Computed values

compound, symmetry, theory, result, expt.
Bi2FeGaO6, #14, r²SCAN+U shifted to the HSE06 gap, index of refraction at 589 nm for light polarized almost perpendicular to the ac-plane 2.59; refractive index n for 589 nm light polarised almost normal to the a–b plane 2.61; RI at 589 nm (vibration direction 6° from a) 2.63, -
CaBiO2At, #107, r²SCAN shifted to the HSE06 gap + spin-orbit coupling, index of refraction at 589 nm for light polarized perpendicular to the c-axis 2.66; refractive index for 589 nm light polarised parallel to the c-axis 2.55, -
C6H11I3N2, P-1, r²SCAN+rVV10 shifted to the HSE06 gap, RI at 589 nm (vibration direction 31° from a) 1.70; principal refractive index at 589 nm (axis inclined 33° to c) 1.81; refractive index for 589 nm light polarised at an angle of 5° to the b-axis 4.13, -
Na3Np3GeS8, #166, r²SCAN shifted to the HSE06 gap, index of refraction at 589 nm for light polarized perpendicular to the c-axis 2.38; refractive index for 589 nm light polarised parallel to the c-axis 2.35, -
C16H13BrN2O4S, #2, r²SCAN+rVV10 shifted to the HSE06 gap, RI at 589 nm (vibration direction 38° from a) 1.57; principal refractive index at 589 nm (axis inclined 47° to c) 2.08; principal refractive index at 589 nm (axis inclined 43° to c) 2.29, -
CeS2Cl5, #1, r²SCAN+rVV10 shifted to the HSE06 gap, refractive index for 589 nm light polarised at an angle of 42° to the b-axis 1.76; RI at 589 nm (vibration direction 41° from a) 1.82; principal refractive index at 589 nm (axis inclined 28° to c) 2.03, -
Ag2In2Se3S, C2, r²SCAN+rVV10 shifted to the HSE06 gap, RI at 589 nm (vibration direction 7° from a) 2.77; refractive index n for 589 nm light polarised almost normal to the a–b plane 2.91; b-axis refractive index at 589 nm 2.93, -
CsClO4, #62, r²SCAN shifted to the HSE06 gap, refractive index na at 589 nm 1.56; b-axis refractive index at 589 nm 1.55; refractive index for 589 nm light polarised parallel to the c-axis 1.55, refractive index = 1.479 (at 589 nm)
SeS2, #5, r²SCAN+rVV10 shifted to the HSE06 gap, refractive index at 589 nm for light polarized almost perpendicular to the bc plane 2.28; b-axis refractive index at 589 nm 2.45; principal refractive index at 589 nm (axis inclined 5° to c) 3.39, -
Ca3Pm2UN6, #12, r²SCAN shifted to the HSE06 gap, "RI (λ = 589 nm, ⊥ ab plane) 2.68; refractive index na at 589 nm 2.85; b-axis refractive index at 589 nm 2.86", -
Pb3Ga10GeO20, #12, r²SCAN shifted to the HSE06 gap, RI at 589 nm (vibration direction 20° from a) 1.97; b-axis refractive index at 589 nm 1.97; principal refractive index at 589 nm (axis inclined 39° to c) 1.99, -
La2MgZrO6, P21/c, r²SCAN shifted to the HSE06 gap, principal refractive index at 589 nm (axis inclined 23° to c) 2.04; b-axis refractive index at 589 nm 2.06; RI at 589 nm (vibration direction 11° from a) 2.08, -
Rb4GeSiS6, #8, r²SCAN+rVV10 shifted to the HSE06 gap, "b-axis refractive index at 589 nm 1.90; refractive index na at 589 nm 2.01; RI (λ = 589 nm, ⊥ ab plane) 2.01", -
Na2LiAlSb2, #72, r²SCAN+rVV10 shifted to the HSE06 gap, refractive index na at 589 nm 3.67; b-axis refractive index at 589 nm 3.40; refractive index for 589 nm light polarised parallel to the c-axis 3.81, -
NaPb2AcSe4, #139, r²SCAN+rVV10 shifted to the HSE06 gap, index of refraction at 589 nm for light polarized perpendicular to the c-axis 4.16; refractive index for 589 nm light polarised parallel to the c-axis 4.06, -
C7H11ClCuN2O, #2, r²SCAN+rVV10 shifted to the HSE06 gap, RI at 589 nm (vibration direction 14° from a) 1.60; refractive index for 589 nm light polarised at an angle of 48° to the b-axis 1.78; principal refractive index at 589 nm (axis inclined 35° to c) 1.83, -
Cu2InVS4, #40, r²SCAN shifted to the HSE06 gap, refractive index na at 589 nm 3.31; b-axis refractive index at 589 nm 3.33; refractive index for 589 nm light polarised parallel to the c-axis 3.30, -
Cs2Rb3AgCl6, #12, r²SCAN+rVV10 shifted to the HSE06 gap, b-axis refractive index at 589 nm 1.61; RI at 589 nm (vibration direction 54° from a) 1.61; principal refractive index at 589 nm (axis inclined 35° to c) 1.64, -
RbSeBr3, #1, r²SCAN+rVV10 shifted to the HSE06 gap, RI at 589 nm (vibration direction 45° from a) 2.30; principal refractive index at 589 nm (axis inclined 16° to c) 2.42; refractive index for 589 nm light polarised at an angle of 30° to the b-axis 2.82, -
C13H8F2O, #15, r²SCAN+rVV10 shifted to the HSE06 gap, refractive index for 589 nm light polarised parallel to the c-axis 1.56; b-axis refractive index at 589 nm 1.91; refractive index at 589 nm normal to the bc plane 2.03, -
C16H20N4O4, #2, r²SCAN+rVV10 shifted to the HSE06 gap, refractive index for 589 nm light polarised at an angle of 15° to the b-axis 1.61; principal refractive index at 589 nm (axis inclined 49° to c) 1.73; RI at 589 nm (vibration direction 35° from a) 1.88, -
Tl3InAt4, #139, r²SCAN shifted to the HSE06 gap + spin-orbit coupling, index of refraction at 589 nm for light polarized perpendicular to the c-axis 3.78; refractive index for 589 nm light polarised parallel to the c-axis 3.80, -
CsKMg2P2, #99, r²SCAN+rVV10 shifted to the HSE06 gap, index of refraction at 589 nm for light polarized perpendicular to the c-axis 2.73; refractive index for 589 nm light polarised parallel to the c-axis 2.70, -
CsTlCu2I4, #23, r²SCAN+rVV10 shifted to the HSE06 gap, refractive index na at 589 nm 2.19; b-axis refractive index at 589 nm 2.13; refractive index for 589 nm light polarised parallel to the c-axis 2.12, -
Tl3Pm2HoSe6, C2/m, r²SCAN+rVV10 shifted to the HSE06 gap, "b-axis refractive index at 589 nm 2.99; refractive index na at 589 nm 2.99; RI (λ = 589 nm, ⊥ ab plane) 3.07", -
Cs2ZnBr4, #62, r²SCAN+rVV10 shifted to the HSE06 gap, refractive index na at 589 nm 1.78; b-axis refractive index at 589 nm 1.77; refractive index for 589 nm light polarised parallel to the c-axis 1.76, -
TlCdVCl6, #15, r²SCAN+U+rVV10 shifted to the HSE06 gap, RI at 589 nm (vibration direction 37° from a) 1.91; b-axis refractive index at 589 nm 1.94; principal refractive index at 589 nm (axis inclined 37° to c) 1.96, -
RbKNa2Te2, P4mm, r²SCAN+rVV10 shifted to the HSE06 gap, index of refraction at 589 nm for light polarized perpendicular to the c-axis 2.16; refractive index for 589 nm light polarised parallel to the c-axis 2.19, -
C9H7FO2S, #2, r²SCAN+rVV10 shifted to the HSE06 gap, refractive index for 589 nm light polarised at an angle of 26° to the b-axis 1.55; principal refractive index at 589 nm (axis inclined 58° to c) 1.79; principal refractive index at 589 nm (axis inclined 34° to c) 2.00, -
AcFePtO6, #149, r²SCAN+U shifted to the HSE06 gap, index of refraction at 589 nm for light polarized perpendicular to the c-axis 2.85; refractive index for 589 nm light polarised parallel to the c-axis 2.14, -
C3H5NS2, P-1, r²SCAN+rVV10 shifted to the HSE06 gap, principal refractive index at 589 nm (axis inclined 24° to c) 1.69; refractive index for 589 nm light polarised at an angle of 43° to the b-axis 1.98; refractive index for 589 nm light polarised at an angle of 48° to the b-axis 2.20, -
CaLaCrMoO6, #7, r²SCAN+U shifted to the HSE06 gap, principal refractive index at 589 nm (axis inclined 24° to c) 1.69; RI at 589 nm (vibration direction 12° from a) 2.00; b-axis refractive index at 589 nm 2.02, -